## Ag4CuSe4 [P1]
r2SCAN+rVV10 results
Ag 4d partial density of states at the Fermi level per eV per Ag atom: 0.097
Cu 3d partial density of states at the Fermi level per eV per Cu atom: 0.30
Se 4p partial density of states at the Fermi level per eV per Se atom: 0.45

## Tl2NpO2Cl4 [C2/m]
r2SCAN+rVV10 results
splitting between the top valence band and the next same-spin band: 0.39 eV
absolute energy difference between the majority- and minority-spin VBMs: 0.31 eV